Calculated properties

r²SCAN run on Pt3Co3Ti2 [Pmmm, no. 47] finished: D_calc = 13.23 g/cm^3, energy above the convex hull of competing phases = 14 meV per atom, cohesive energy = 5.70 eV per atom, electronic DOS g(E_F) = 0.32 per eV per atom
r²SCAN+rVV10, against HSE06's band edges run on TbSeBr [Pmmn, no. 59], hydrogen in an interstitial position (remark: 4f levels left out) finished: distance of the deepest charge transition level from the closer band edge = 1.40 eV, donor level below the CBM = 1.40 eV, acceptor CTL w.r.t. VBM = 1.79 eV, H⁺ interstitial formation energy at the valence band edge = 0.14 eV
the study of doping limits (r²SCAN+rVV10, against HSE06's band edges) run on Bi2SrTe4 [R-3m, no. 166] finished: CBM energy minus n-type Fermi-level pinning energy = 0.44 eV, p-type Fermi level limit above E_v = 0.59 eV, max(n-type doping limit below CBM, p-type doping limit above VBM) = 0.59 eV
vdW-DF-cx run on Ga17Ca18SbSe18S27 [P3m1, no. 156] finished: total magnetic moment per atom = 0.00 Bohr magnetons per atom
r²SCAN run on AlZn4 [R-3m, no. 166] finished: D_calc = 6.52 g/cm^3, energy above the convex hull of competing phases = 27 meV per atom, cohesive energy = 1.87 eV per atom, electronic DOS g(E_F) = 0.28 per eV per atom
r²SCAN run on Mg8Hg7Zn16SnS32 [P-42m], (101) surface finished: E_surf = 0.42 J/m2
r²SCAN+rVV10 run on PtNi7Si8 [P-1, no. 2] finished: B_0 = 187 GPa
r²SCAN run on Al4NiBa [Pmma, no. 51], (001) face, spin-paired calculation finished: E_surf = 0.72 J/m2